DFT results

* wurtzite AlN (P63mc), Hf on Al's site next to Zr on Al's site, charge 0, spin 1, about Cs symmetry, nucleus: Al with 4 N at 1.85 to 1.89 Å, 3.23 Å from the atom with the most spin, mean of 2 alike: DFT-HSE06 (remark: the ground state is unsure) ²⁷Al C_Q 2.50 MHz, EFG asymmetry parameter η 0.82, spin-up minus spin-down electron count in the atom's Voronoi cell 0.009 electrons, s contribution to the site's PAW-sphere spin magnetisation 0.003 electrons, p-orbital spin population in the atom's PAW sphere 0.003 electrons, atomic d spin population ρ_d (PAW sphere) 0.001 electrons
* sapphire (alumina), Ta interstitial defect, charge +2, spin 1/2, about Ci symmetry, nucleus: Al with 6 O at 1.82 to 2.02 Å, 3.71 Å from the atom with the most spin, mean of 4 alike: DD-PBE0 on HSE06 geometries (remark: this charge is never the stable one) ²⁷Al C_Q -3.30 MHz, spin-up minus spin-down electron count in the atom's Voronoi cell 0.002 electrons